DFT results

Calculations on Fe(OH)$_{3}$ (ferric hydroxide) (space group No. 9) with r2SCAN+U+rVV10, quasi-harmonic to first order yield an average linear thermal expansion coefficient at 300 K (r2SCAN+U) of 17.9 ppm/K and an average Grüneisen parameter at 300 K (r2SCAN+U) of 1.11. Calculations on CsCrC$_{2}$O$_{6}$ (space group No. 148) with r2SCAN+U, quasi-harmonic to first order yield an average linear thermal expansion coefficient at 300 K (r2SCAN+U) of 11.0 ppm/K, a mean α$_{L}$ (r²SCAN+U, 300–1000 K) of 12.3 ppm/K, an average Grüneisen parameter at 300 K (r2SCAN+U) of 0.97 and a r2SCAN+U thermal pressure coefficient at 300 K of 1.80 MPa/K. With r2SCAN+U, quasi-harmonic to first order, we obtain for NiMgO$_{2}$ (space group No. 166) an average linear thermal expansion coefficient at 300 K (r2SCAN+U) of 10.0 ppm/K, a mean α$_{L}$ (r²SCAN+U, 300–1000 K) of 11.9 ppm/K and an average Grüneisen parameter at 300 K (r2SCAN+U) of 1.57.